| formula | symmetry | system | method | result |
|---|---|---|---|---|
| PCl$_{3}$ | P6$_{3}$, hexagonal | at a pressure of 1.5 GPa | r2SCAN+D3(BJ) | lowest optical phonon at the zone centre (negative if imaginary) 64.57 cm⁻¹ |
| Ag$_{2}$Sb | Fm-3m, cubic | - | MACE-MPA-0 (machine-learned potential) | lowest optical phonon at the zone centre (negative if imaginary) 78.49 cm⁻¹ |
| CaAl$_{2}$S$_{4}$ | R-3m, rhombohedral | - | PET-OMAD-S+D3(BJ) (machine-learned potential) | lowest optical phonon at the zone centre (negative if imaginary) 65.83 cm⁻¹ |
| ZnTe | P6$_{3}$mc, hexagonal | - | HSE | lowest optical phonon at the zone centre (negative if imaginary) 26.70 cm⁻¹ |
| Ag$_{2}$Cu$_{2}$TiSe$_{4}$ | I-42m, tetragonal | - | r²SCAN | lowest optical phonon at the zone centre (negative if imaginary) 43.26 cm⁻¹ |
| Ag$_{2}$CdZn$_{3}$AlGaS$_{8}$ | P1, triclinic | - | r²SCAN | lowest optical phonon at the zone centre (negative if imaginary) 42.41 cm⁻¹; mean electronic relative permittivity 5.531; long-wavelength refractive index (mean over directions) 2.352 |
| In2Sb2S3Se3 | R3m | - | rVV10 | lowest optical phonon at the zone centre (negative if imaginary) 20.43 cm⁻¹ |
| RbCaAuS$_{2}$ | Cmme, orthorhombic | - | MACE-MPA-0 (machine-learned potential) | lowest optical phonon at the zone centre (negative if imaginary) -37.16 cm⁻¹ |
| TiNbNi | I4mm, tetragonal | - | SevenNet-0 (machine-learned potential) | lowest optical phonon at the zone centre (negative if imaginary) 107.9 cm⁻¹ |
| hexagonal diamond Sn | P6$_{3}$/mmc, hexagonal | - | GGA-PBEsol | lowest optical phonon at the zone centre (negative if imaginary) 26.19 cm⁻¹ |
| Cs$_{2}$AuCuSe$_{2}$ | C2/m, monoclinic | - | SevenNet-0 (machine-learned potential) | lowest optical phonon at the zone centre (negative if imaginary) 33.99 cm⁻¹ |
| L12 Fe3Pt | Pm-3m | -2.4% biaxial strain in the (110) plane | r²SCAN | lowest optical phonon at the zone centre (negative if imaginary) 120.3 cm⁻¹ |
| Ga$_{2}$AlAs$_{3}$ | Cmc2$_{1}$, orthorhombic | - | GGA-PBEsol | lowest optical phonon at the zone centre (negative if imaginary) 57.58 cm⁻¹ |
| Cu$_{2}$AuSn$_{2}$ | P3m1, trigonal | - | GGA-PBEsol | lowest optical phonon at the zone centre (negative if imaginary) 41.98 cm⁻¹ |
| MgLa$_{2}$TiO$_{6}$ | C2/m, monoclinic | - | r2SCAN+D3(BJ) | lowest optical phonon at the zone centre (negative if imaginary) 83.96 cm⁻¹; mean electronic relative permittivity 4.860; long-wavelength refractive index (mean over directions) 2.204 |
| 2H-Si | - | -2% (11-20) biaxial strain | GGA-PBEsol | lowest optical phonon at the zone centre (negative if imaginary) 79.53 cm⁻¹ |
| InSnSb | F-43m, cubic | - | PET-OMat-S (machine-learned potential) | lowest optical phonon at the zone centre (negative if imaginary) 55.67 cm⁻¹ |
| BaLaNi2P2 | P-3m1 | on the lattice of BaLaNi2As2 | r²SCAN | lowest optical phonon at the zone centre (negative if imaginary) 65.67 cm⁻¹ |
| WMo$_{3}$Te$_{8}$ | Imm2, orthorhombic | +1.5% (010) biaxial strain | rVV10 | lowest optical phonon at the zone centre (negative if imaginary) 22.06 cm⁻¹ |
| CSi3 | Pmmn | - | GGA-PBEsol | lowest optical phonon at the zone centre (negative if imaginary) 122.0 cm⁻¹ |
| BaCa4Cd | P4/mmm | +1.5% biaxial strain in the (001) plane | PET-OMAD-S (machine-learned potential) | lowest optical phonon at the zone centre (negative if imaginary) 37.66 cm⁻¹ |
| orthorhombic ZnGa2PbN4 | Pmm2 | - | r²SCAN | lowest optical phonon at the zone centre (negative if imaginary) 91.20 cm⁻¹; mean lattice thermal conductivity at 300 K 35.91 W/(m K); mean lattice thermal conductivity at 300 K with a single isotope of each element 39.00 W/(m K) |
| Hf$_{4}$C$_{3}$O | Cmmm, orthorhombic | - | GGA-PBEsol | lowest optical phonon at the zone centre (negative if imaginary) 125.8 cm⁻¹; electron-phonon coupling constant λ 0.362; electrons' mean free path at 300 K 10.79 nm |
| Sr$_{2}$PdCu | R3m, rhombohedral | - | MACE-MPA-0 (machine-learned potential) | lowest optical phonon at the zone centre (negative if imaginary) 70.72 cm⁻¹ |